First-principles data

According to HSE06 + transition-state theory with r²SCAN prefactors, oxygen vacancy (V_O) in amorphous indium gallium oxide with In:Ga = 1:5 (sample #7, 180 atoms) (remark: a learned potential made the glass; not checked against measurements) has a log10 D (cm²/s) at 100 °C, E_F at the CBM, with trapping in charge state 0 of -19.4 and a log10 D (cm²/s) at 200 °C, E_F at the CBM, with trapping in charge state 0 of -15.8.